formula; space group; case; theory; result
In2N4SnZn; Pmn21, No. 31; -; r2SCAN; volume 15 Å³ per atom
O8SnZr3; P-43m, No. 215; -; HSE06; "calculated least direct gap 5.83 eV; calculated band gap with spin-orbit coupling 5.77 eV"
YMn2Ge2; I4/mmm; (103) surface; r2SCAN; work function 3.9 eV
I3InSr; Cmcm, No. 63; neutral V_I defect, I-rich; r2SCAN+rVV10; defect formation energy 3.1 eV